DFT results

Compound & Case & Method & Remark & Result \\
\hline
GaN(0001) with Cl at three quarters of a monolayer relative to the top Ga layer & ligand transfer Cl* + HCOOH → HCOO* + HCl, which hands HCOO to a top Ga atom (originally bonded to 3 N and 2 Cl), periodic surface cell, 1.05 nm² in area & rev-vdW-DF2//r2SCAN+rVV10 & not checked against measurements; other bonds change too; the polar slab has an unscreened field; the product has a lower form & ΔE (separated reactants → separated products) 0.46 eV \\
conversion of surface-bound cyclo[CCHCHCHCHCH] to cyclo[CCCHCHCHCH] by O adatoms, with OH* as co-product, on Rh(100) & - & optB88-vdW//rev-vdW-DF2 & not checked against measurements & reaction energy with each species adsorbed separately -0.14 eV \\